[DFT-PBE] VMoN2 (vanadium molybdenum nitride) (P63/mmc, hexagonal), (0001)-plane biaxial strain: +0.8%: lattice strain perpendicular to the (0001) planes = -0.336 %
[MACE-MPA-0 (machine-learned potential)] BaSrZr2O6 (Pmm2), -3% uniaxial strain along [001]: ΔE vs. the undeformed cell = 10.28 meV/atom, uniaxial stress (tension positive) = -7.680 GPa
[PBE+D3(BJ)] Rb5PF2 (P4/mmm, tetragonal): mass per unit volume = 2.981 g/cm^3, mean NN distance = 2.850 angstrom, lattice constant a = 5.484 angstrom, lattice parameter c = 9.193 angstrom, ⟨dNN⟩ (F site, 5-fold coordination) = 2.756 angstrom
[DFT-PBEsol] Rb3Ca2Cl7 (rubidium calcium chloride) (I4/mmm, tetragonal), +2% biaxial strain in (110), no Poisson relaxation: directional harmonic mean hole mass ⟨1/mh*⟩⁻¹ = 2.275 mₑ, ΔE vs. the undeformed cell = 3.124 meV/atom, average in-plane normal stress (+ tensile, − compressive) = 0.881 GPa